Simulation summary

Compound	Symmetry	Case	Functional	Remark	Result
Ag3Al5	P4mm	Cd substituting for Al (site 5 of 5), 1 in 20	r²SCAN+rVV10	-	energy of substitution 0.25 eV
potassium iododichloride(112̄0) surface	P6₃/mmc, no. 194	thickness t = 7.5 Å	DFT (PBEsol)	-	E_vac − E_VBM 5.73 eV
Ca₂Al₃(100) surface	Fdd2, no. 43	thickness t = 5.1 Å	r2SCAN meta-GGA	-	surface energy 0.88 J m⁻²
MoRh₂Co(100) surface	I4/mmm, no. 139	thickness t = 7.5 Å	r2SCAN meta-GGA	-	net magnetic moment μ 0.45 μ_B/atom
Nb4Mo3Ru2	P-3m1	-	PET-OMat-S (machine-learned potential)	-	G_H 88.09 GPa; VRH Young's modulus 233.8 GPa; elastic constant C11 338.9 GPa; elastic constant C12 162.8 GPa; elastic constant C13 177.9 GPa; elastic constant C33 312.2 GPa
La₃NiIn₃Ge₂	P6̄2m, no. 189	-	r2SCAN meta-GGA	-	N(E) within ~0.2 eV of E_F 0.560 states/eV per atom
SnGe2Se6	C2/c	-	DFT (PBEsol)	-	electron band mass 0.21 mₑ
Ba2MgSn6	P-3m1	(10-10) surface, 6.0 Å film	r2SCAN meta-GGA	doubtful	N(E) within ~0.2 eV of E_F 0.389 states/eV per atom